With GGA-PBEsol, we obtain for Hg2ZnTe3 [Cc] a minimum optical phonon frequency ω<sub>min</sub> at the Γ point (imaginary modes negative) of 22.43 cm-1.
With GGA-PBEsol, we obtain for Ba<sub>2</sub>Sr<sub>6</sub>Ca [C2/m] a minimum optical phonon frequency ω<sub>min</sub> at the Γ point (imaginary modes negative) of 36.61 cm-1.
With PET-MAD-S 1.6 (machine-learned potential), we obtain for SnSi4C2Ge3 [Imm2] a minimum optical phonon frequency ω<sub>min</sub> at the Γ point (imaginary modes negative) of 77.40 cm-1.
With Stillinger-Weber (force field), we obtain for CdHg2S2Se [Cmc21] a minimum optical phonon frequency ω<sub>min</sub> at the Γ point (imaginary modes negative) of 59.59 cm-1.
With GGA-PBEsol, we obtain for RbTlCdSe2 [C2/m] a minimum optical phonon frequency ω<sub>min</sub> at the Γ point (imaginary modes negative) of 18.93 cm-1.
Calculations on SrZrPt<sub>2</sub> [P4/mmm] with GGA-PBEsol yield a minimum optical phonon frequency ω<sub>min</sub> at the Γ point (imaginary modes negative) of 73.56 cm-1.
With PET-OMAD-S (machine-learned potential), we obtain for CuBSSe [Cc] a minimum optical phonon frequency ω<sub>min</sub> at the Γ point (imaginary modes negative) of 86.01 cm-1.
With rigid-ion Morse (force field), we obtain for TiSiO<sub>4</sub> [P-42<sub>1</sub>m] a minimum optical phonon frequency ω<sub>min</sub> at the Γ point (imaginary modes negative) of 159.1 cm-1.
Calculations on ordered ZnS<sub>0.2</sub>Se<sub>0.4</sub>Te<sub>0.4</sub> [Cm] with Stillinger-Weber (force field) yield a minimum optical phonon frequency ω<sub>min</sub> at the Γ point (imaginary modes negative) of 77.38 cm-1.
Calculations on Y5ScN6 [C2/m] with PET-OMat-S+D3(BJ) (machine-learned potential) yield a minimum optical phonon frequency ω<sub>min</sub> at the Γ point (imaginary modes negative) of 133.5 cm-1.
Calculations on Cs<sub>2</sub>LiFeCl<sub>6</sub> [Fm-3m] with PET-OMat-S (machine-learned potential) (remark: not the ground state) yield a minimum optical phonon frequency ω<sub>min</sub> at the Γ point (imaginary modes negative) of -110.1 cm-1.
Calculations on RuRh<sub>3</sub> [P4/mmm] with SevenNet-0 (machine-learned potential) yield a minimum optical phonon frequency ω<sub>min</sub> at the Γ point (imaginary modes negative) of 75.17 cm-1.
Calculations on MgYPt<sub>2</sub>Si<sub>2</sub> [P-3m1] with GGA-PBEsol yield a minimum optical phonon frequency ω<sub>min</sub> at the Γ point (imaginary modes negative) of 82.54 cm-1.
With GGA-PBEsol, we obtain for MgCdZnSe<sub>3</sub> [P6<sub>3</sub>mc] a minimum optical phonon frequency ω<sub>min</sub> at the Γ point (imaginary modes negative) of 22.03 cm-1.
With MACE-MPA-0 (machine-learned potential), we obtain for Nb<sub>6</sub>Mo<sub>5</sub>Ru [Immm] a minimum optical phonon frequency ω<sub>min</sub> at the Γ point (imaginary modes negative) of 132.1 cm-1.
With PET-MAD-S 1.6 (machine-learned potential), we obtain for Fr2ThI6 [P-3m1] a minimum optical phonon frequency ω<sub>min</sub> at the Γ point (imaginary modes negative) of 13.16 cm-1.